Calculated properties

Calculations on a neutral Pt-on-Cu antisite in MoPt9Cu2 in P4/mmm (48-atom cell, from the pure elements) with DFT (r2SCAN) yield an E_f of 0.63 eV. Calculations on the (110) surface of tetragonal LiAlTe2 in No. 122 (15.7 Å thick film) with PET-MAD-S 1.6+D3(BJ) (machine-learned potential) yield a surface energy σ of 0.50 J/m2.